Computed values

Formula & Symmetry & System & Theory & Remark & Result \\
\hline
Fe$_4$Sb$_4$Se$_3$S & No. 1 & P = 10 GPa & GGA-PBEsol & - & calculated minimum direct band gap 0.728 eV \\
Ni$_6$CoSi$_7$ & No. 123 & - & r²SCAN & - & formation enthalpy -0.2 eV per atom \\
AuCd$_2$InS$_4$ & No. 121 & - & GGA-PBEsol & without LO-TO splitting & highest optical phonon frequency at Γ 305 cm-1 \\
Ag$_5$PdAl$_9$ & No. 146 & - & HSE12s+SOC & - & N(E) within ~0.4 eV of E$_F$ 0.237 states/eV per atom \\